Calculated properties

As3Ca8I4P (R-3m, rhombohedral) by r2SCAN+rVV10 -> Ca–P nearest-neighbor distance 2.86 Å, Ca–As nearest-neighbor distance 2.89 Å, Ca–I nearest-neighbor distance 3.37 Å
Br4FeH (Cc, monoclinic) by r2SCAN+U+rVV10 -> H–Br nearest-neighbor distance 1.63 Å, Fe–Br nearest-neighbor distance 2.29 Å
CuO4RhZn (Imma, orthorhombic) by r²SCAN -> Zn–O nearest-neighbor distance 1.96 Å, Cu–O nearest-neighbor distance 2.01 Å, Rh–O nearest-neighbor distance 2.02 Å
SrAg10Al2 (Fmmm) by r²SCAN -> Ag–Al nearest-neighbor distance 2.70 Å, shortest Ag–Ag bond length 2.71 Å, Sr–Ag nearest-neighbor distance 3.33 Å
CdReO4Cl (C2/m) by r²SCAN -> Re–O nearest-neighbor distance 1.72 Å, Cd–O nearest-neighbor distance 2.31 Å, Cd–Cl nearest-neighbor distance 2.52 Å
LiNa3O6Ru2 (C2/m, monoclinic) by r²SCAN -> Ru–O nearest-neighbor distance 1.99 Å, Li–O nearest-neighbor distance 2.15 Å, Na–O nearest-neighbor distance 2.29 Å
BaS2SeTi (P4/mmm, tetragonal) by r²SCAN -> Ti–S nearest-neighbor distance 2.40 Å, Ti–Se nearest-neighbor distance 2.55 Å, Ba–Se nearest-neighbor distance 3.40 Å
AgHf4Zn (P4/mmm, tetragonal) by r²SCAN -> Hf–Zn nearest-neighbor distance 2.89 Å, Hf–Ag nearest-neighbor distance 3.00 Å
C8H5Br2NO4 (P2_1/c, monoclinic) by r2SCAN+rVV10 -> C–H nearest-neighbor distance 1.08 Å, C–O nearest-neighbor distance 1.21 Å, O–N nearest-neighbor distance 1.23 Å, shortest C–C bond length 1.38 Å, C–Br nearest-neighbor distance 1.88 Å
Cr5FrS8 (C2/m, monoclinic) by r²SCAN -> Cr–S nearest-neighbor distance 2.36 Å, Fr–S nearest-neighbor distance 3.52 Å
AsPd4Si (Pnma, orthorhombic) by r²SCAN -> Pd–As nearest-neighbor distance 2.45 Å, Pd–Si nearest-neighbor distance 2.46 Å
As3BiLa2 (Imm2, orthorhombic) by r2SCAN+rVV10 -> Bi–As nearest-neighbor distance 2.83 Å, La–As nearest-neighbor distance 3.05 Å
Cl3Np (P6_3/m, hexagonal) by r2SCAN+U -> Np–Cl nearest-neighbor distance 2.92 Å
CuGe2RhY (I-4m2, tetragonal) by r²SCAN -> Cu–Ge nearest-neighbor distance 2.44 Å, Rh–Ge nearest-neighbor distance 2.44 Å, Y–Ge nearest-neighbor distance 3.15 Å
Ba2O6PaSc (Fm-3m, cubic) by r²SCAN -> Sc–O nearest-neighbor distance 2.11 Å, Pa–O nearest-neighbor distance 2.17 Å, Ba–O nearest-neighbor distance 3.03 Å
CdTe (Pnma, orthorhombic) by r2SCAN+rVV10 -> Cd–Te nearest-neighbor distance 2.81 Å